DFT results

ZrCaAs<sub>2</sub> [#166] / r2SCAN+rVV10 / shear modulus of elasticity 53 GPa / Young modulus 130 GPa
Be<sub>2</sub>PtTa<sub>2</sub> [#127] / DFT-r2SCAN / shear modulus of elasticity 157 GPa / Young modulus 382 GPa
Zn<sub>2</sub>Mg<sub>3</sub>Ba [#191] / DFT-r2SCAN / shear modulus of elasticity 18 GPa / Young modulus 45 GPa
HfSrP<sub>2</sub> [#166] / DFT-r2SCAN / shear modulus of elasticity 57 GPa / Young modulus 140 GPa